Simulation summary

With r²SCAN, we obtain for La₇YAl₈O₂₄ (#221) a volume of 10.8 Å³ per atom.
Calculations on Rb₇NbAs₄ (#31) with r2SCAN+rVV10 shifted to the HSE06 gap yield a refractive index at 589 nm (along a) of 3.15, a refractive index at 589 nm (along b) of 3.64 and a refractive index at 589 nm (along c) of 2.95.
With r2SCAN+U, we obtain for Tl₂HgUBr₈ (#10) an energy of formation of -1.14 eV per atom.
With r²SCAN, we obtain for Pd₅Au₆Sn (#71) an electrons per atom (filled shells, Pd 4d) of 9.4, a band centre from the Fermi level (filled shells, Pd 4d) of -2.33 eV, an electrons per atom (filled shells, Au 5d) of 9.7, a band centre from the Fermi level (filled shells, Au 5d) of -4.26 eV, an electrons per atom (filled shells, Sn 5s) of 1.5 and a band centre from the Fermi level (filled shells, Sn 5s) of -8.01 eV.